First-principles data

Within r²SCAN+rVV10, KSc2InS4 in R-3m is found to have an enthalpy of formation of -1.78 eV atom⁻¹.